Hf4Zr2CoBi2 (Amm2) was studied in PBEsol, where its DOS within ~0.4 eV of EF equals 0.785 states/eV per atom.
a (110)-oriented Cd2SeTe surface (I-42d) (d_slab = 8.9 Å) was studied in r²SCAN+D3(BJ), where its ionization energy equals 5.75 eV.
a (001)-oriented Sr4GaBi surface (C2/c) (d_slab = 12.3 Å) was studied in HSE12, where its conduction band minimum below the vacuum level equals 2.39 eV.
The (010) surface of Al3BP3As (Pmm2) (9.3 Å film) was studied in r²SCAN, where its conduction band minimum below the vacuum level equals 4.91 eV.
Se substituting for Te (site 2 of 6) in BiSb2GaTe6 (P1) (1 in 18) was studied in LDA (remark: doubtful: the cells may differ in a second way, such as a distortion that only some of them made, so their differences needn't come from the stated change), where its DOS within ~0.4 eV of EF equals 0.198 states/eV per atom.
Zn on the Cu site (site 4 of 4) in Co2PtCu4Al3 (P3m1) (1/12 substitution) was studied in r²SCAN+rVV10, where its DOS within ~0.4 eV of EF equals 0.473 states/eV per atom, its spin polarisation near the Fermi level equals -23.30 %, its net spin magnetisation per cell equals 10.11 μ_B and its maximum spin magnetic moment on a single atom equals 1.831 μ_B.
Mn2Te3 (P63/mcm) was studied in PBEsol, where its lowest zone-centre optic mode frequency (negative when imaginary) equals 72.80 cm⁻¹.
A 2D slab of WMoSSe3 (P21/m) (number of layers: 2) was studied in HSE06+D3, where its theoretical minimum direct band gap equals 2.115 eV.
Within HSE06, ScHfPd6 (P4/mmm) is found to have a DOS within ~0.4 eV of EF of 0.196 states/eV per atom.
Sc5AgSe4S4 (Imm2) was studied in N12, where its harmonic average of the effective mass of holes over crystal directions equals 1.093 m_e and its energy relative to the composition-weighted average of Sc5AgS8 and Sc5AgSe8 in their F-43m forms equals 4.290 meV atom⁻¹.
Within HSE06, a neutral vacancy on the P sublattice in KBPO4F (Cc) (48-atom supercell) is found to have a theoretical widest band gap in the vicinity of the Fermi level of 3.520 eV, a theoretical energy of the lowest unoccupied state relative to the highest occupied state of 2.481 eV, a net spin magnetisation per cell of 1 μ_B and a maximum spin magnetic moment on a single atom of 0.645 μ_B.
Cr on the In site (site 1 of 2) in epsilon-indium(II) selenide (P-6m2) (Cr doping level: 6.25%) was studied in r²SCAN+rVV10 (remark: doubtful: the moment doesn't fit the electron count, so bands are partly filled on this k-mesh), where its net spin magnetisation per cell equals 3.221 μ_B and its maximum spin magnetic moment on a single atom equals 3.330 μ_B.
a (110)-oriented MoCu surface (P4/mmm) (d_slab = 9.1 Å) was studied in PBEsol, where its DOS within ~0.2 eV of EF equals 1.185 states/eV per atom.
Within PBEsol, TiTaFeCo (F-43m) is found to have a magnetization M of 0.42 μB/atom.
Within r²SCAN, Ba2SeTe (Pmmn) is found to have a formation energy from the elements of -2.24 eV per atom.
Within PET-MAD-S 1.6 (machine-learned potential), Pd4Pt4Si (Cm) is found to have a compression modulus of 125 GPa.
Within B3LYP, MoW5S3Te9 (Cm) (far configuration) (remark: doubtful) is found to have a theoretical widest band gap in the vicinity of the Fermi level of 0.968 eV and a theoretical energy of the lowest unoccupied state relative to the highest occupied state of 0.968 eV.
a (100)-oriented Mg2SnSiAs4 surface (I-4) (d_slab = 12.0 Å) was studied in PBEsol, where its ionization energy equals 4.99 eV.
a (110)-oriented Ir8Pd surface (I4/mmm) (d_slab = 11.5 Å) was studied in LDA, where its DOS within ~0.2 eV of EF equals 1.196 states/eV per atom.
Within HSE12s, a (100)-oriented Pt8In surface (I4/mmm) (d_slab = 4.2 Å) is found to have a workfunction of 5.08 eV.
SrZnGa2 (Cmcm) was studied in r²SCAN, where its DOS within ~0.2 eV of EF equals 0.319 states/eV per atom.
P on the C site in Nb4AuSiC2 (P-6m2) (1/8 substitution) was studied in r²SCAN, where its DOS within ~0.4 eV of EF equals 0.478 states/eV per atom.
Neutral Ca on the Pd site (site 3 of 4) in Ca2Pd7GaP3 (I-4m2) (pure-element reservoirs, 26-atom supercell) was studied in WC (remark: doubtful: it includes the strain energy of another functional's geometry), where its defect formation enthalpy ΔHf equals 0.36 eV.
Ta2NiSi2 (C2/m) was studied in PBEsol+DMFT, where its maximum dynamically screened moment of a d shell in the paramagnetic state equals 0.033 μ_B, its highest instantaneous on-site magnetic moment of the d electrons equals 0.973 μ_B and its quasiparticle mass enhancement 1/Z equals 1.041.